Computed values

PET-OMat-S+D3(BJ) (machine-learned potential) gives MnBi$_2$Se$_2$Te$_2$ (R-3m) a lowest optical phonon frequency at Γ (imaginary shown as negative) of 31.84 cm^-1. PET-OMat-S (machine-learned potential) predicts that MgIn$_2$TiN$_4$ (P-6m2) has a lowest optical phonon frequency at Γ (imaginary shown as negative) of 84.93 cm^-1. MACE-MPA-0 (machine-learned potential) predicts that CrCoCu (Imm2) (remark: doubtful: it relaxed to a cell whose proportions differ from the given one's by over 8%) has a lowest optical phonon frequency at Γ (imaginary shown as negative) of 141.9 cm^-1. PET-OMat-S (machine-learned potential) predicts that Fe5Co2 (C2/m) has a lowest optical phonon frequency at Γ (imaginary shown as negative) of 118.1 cm^-1. MEAM (force field) predicts that MnFe6 (C2/m) has a lowest optical phonon frequency at Γ (imaginary shown as negative) of 155.3 cm^-1. PBEsol gives CoNiGeSi (Pmc2$_1$) a lowest optical phonon frequency at Γ (imaginary shown as negative) of 127.2 cm^-1. PET-OMat-S (machine-learned potential) gives ordered Sn$_{0.5}$Si$_{0.5}$C (P6$_3$mc) a lowest optical phonon frequency at Γ (imaginary shown as negative) of 86.25 cm^-1. SevenNet-0+D3(BJ) (machine-learned potential) gives HfSnS$_2$Se$_2$ (Pm) a lowest optical phonon frequency at Γ (imaginary shown as negative) of 59.16 cm^-1. PBEsol predicts that ordered CdS$_{0.4}$Se$_{0.2}$Te$_{0.4}$ (R3m) has a lowest optical phonon frequency at Γ (imaginary shown as negative) of 19.73 cm^-1. PET-MAD-S 1.6 (machine-learned potential) predicts that ordered Hf$_{0.6}$Ti$_{0.4}$N (C2/m) has a lowest optical phonon frequency at Γ (imaginary shown as negative) of 100.2 cm^-1. PBE+D3(BJ) predicts that ordered BiSbSe$_{0.5}$Te$_{2.5}$ (Cm) has a lowest optical phonon frequency at Γ (imaginary shown as negative) of 33.91 cm^-1. PET-OMat-S (machine-learned potential) predicts that MnFe$_2$Ni (Pmmm) has a lowest optical phonon frequency at Γ (imaginary shown as negative) of 129.5 cm^-1. PBE predicts that ordered Hf$_{0.5}$Ti$_{0.5}$H$_2$ (R-3m) has a lowest optical phonon frequency at Γ (imaginary shown as negative) of 156.6 cm^-1. PBE gives MnFeSe$_2$ (P-3m1) a lowest optical phonon frequency at Γ (imaginary shown as negative) of 117.6 cm^-1. PET-OMAD-S+D3(BJ) (machine-learned potential) predicts that ordered In$_{0.5}$Ga$_{0.5}$S (R3m) has a lowest optical phonon frequency at Γ (imaginary shown as negative) of 41.88 cm^-1. PBE predicts that ScInN2 (P3m1) has a lowest optical phonon frequency at Γ (imaginary shown as negative) of 120.1 cm^-1. PBE predicts that PdNiBi2 (P-3m1) has a lowest optical phonon frequency at Γ (imaginary shown as negative) of 86.97 cm^-1. PBE predicts that V$_2$Mn (P-3m1) has a lowest optical phonon frequency at Γ (imaginary shown as negative) of 254.2 cm^-1. PBE gives IrCuAl4 (I422) a lowest optical phonon frequency at Γ (imaginary shown as negative) of 125.2 cm^-1. PET-OMat-S (machine-learned potential) predicts that PtPd$_3$Ni$_2$Si$_3$ (Amm2) has a lowest optical phonon frequency at Γ (imaginary shown as negative) of 87.03 cm^-1. PET-OMAD-S (machine-learned potential) predicts that Ga4C3 (R-3m) has a lowest optical phonon frequency at Γ (imaginary shown as negative) of 89.72 cm^-1. EAM (force field) gives CoAl$_3$ (R-3m) a lowest optical phonon frequency at Γ (imaginary shown as negative) of 114.4 cm^-1. PET-OMAD-S+D3(BJ) (machine-learned potential) predicts that WMoS2Te2 (Cm) has a lowest optical phonon frequency at Γ (imaginary shown as negative) of 114.7 cm^-1. MACE-MPA-0 (machine-learned potential) gives Ni$_6$AuCu$_2$Sn$_3$ (P-3m1) a lowest optical phonon frequency at Γ (imaginary shown as negative) of 41.95 cm^-1.